Calculated properties

Compound & Symmetry & Case & Theory & Result \\
\hline
WTiMo2S8 & Imm2, orthorhombic & neutral Ti-on-Mo antisite defect (Ti_Mo), 24-atom cell & rVV10 & density of states within about 0.4 eV of the Fermi level 0.544 states/eV per atom \\
MnCo4Ni4 & I4/mmm, tetragonal & - & DFT-HSE06 & density of states within about 0.2 eV of the Fermi level 0.305 states/eV per atom; spin polarisation near the Fermi level -35.61 %; largest spin moment on one atom 3.788 μB \\